Within GGA-PBEsol, CoPtSi in P4/nmm (-1.5% uniaxial strain along [001]) is found to have a theoretical electronic band gap of 0.00 eV.
Within HSE06+D3, N (elemental nitrogen) in P63/mmc, no. 194 (-2% biaxial strain in the (0001) plane) is found to have a cell parameter a of 3.593 Å, a ρ_calc of 1.108 g/cm³, a mean nearest-neighbour (NN) spacing of 1.102 Å, a minimum first-shell distance around N of 1.102 Å and a longest N bond length in the first coordination shell of 1.102 Å. In experiments on unstrained N (β, P63/mmc), a = 4.05, c = 6.604 Å (below -210.004 C). In experiments on unstrained N2 (β, hcp, P63/mmc), the density is 0.982 g/cm³ (45 K, X-ray diffraction).